Calculations on neutral antisite Ti on the Ga sublattice in Ti2Ni2Ga [No. 127] (relative to the pure elements, supercell of 30 atoms) with AM05 (remark: doubtful: it includes the strain energy of another functional's geometry) yield a formation energy of 1.24 eV.

With rVV10, we obtain for the (110) face of RhAuCu2 [No. 123] (film thickness 3.9 Å) (remark: doubtful: it includes the strain energy of another functional's geometry) a surface energy of 1.63 J/m².

With DFT-PBEsol, we obtain for neutral antisite vanadium on the Mn sublattice in V6MnIn [No. 200] (32-atom simulation cell) a density of states within about 0.4 eV of the Fermi level of 1.024 states/eV per atom.

With DFT-r2SCAN, we obtain for W incorporated on the Mg sublattice in akimotoite (magnesium metasilicate) [No. 148] (1 out of 14) a computed widest gap near the Fermi level of 4.205 eV. When undoped MgSiO3 (enstatite, Pbca) is measured, the band gap is 8.8 eV (300 K, normal-incidence specular reflectance).

With r²SCAN+rVV10, we obtain for a neutral H interstitial in AgCuO2 [P63/mmc] (32-atom cell, from the pure elements) (remark: doubtful: it includes the strain energy of another functional's geometry) a formation energy of -0.30 eV.

With rMS-RPBEl, we obtain for Ca3Pt4Si2 [No. 12] (remark: doubtful: it includes the strain energy of another functional's geometry) a formation energy of -0.86 eV per atom.

With DFT-r2SCAN, we obtain for the (101) surface of Ti5Ru4Rh [P4/mmm] (12.0 Å film) a work function of 3.65 eV.

With DFT-r2SCAN, we obtain for the (11-20) face of MgZn4S4Te [No. 160] (film thickness 3.9 Å) an electron affinity of 2.83 eV.